r2SCAN+rVV10 gives the reaction N-H* + PH2(tBu) → N-PH2* + isobutane (PH2(tBu) = (tert-butyl)phosphine) on amorphous Si3N4 film surface with NH2 and NH site densities of 4.3 and 4.3 nm⁻², respectively (1.16 nm² cell) (remark: one patch of a glass that a learned potential made; the slab has a lower form) a QTAIM charge of the reacting N atom at the transition state of -1.66 e, a QTAIM charge of the reacting H atom at the transition state of 0.46 e, a QTAIM charge of the reacting P atom at the transition state of 1.55 e and a QTAIM charge of the reacting C atom at the transition state of -0.18 e.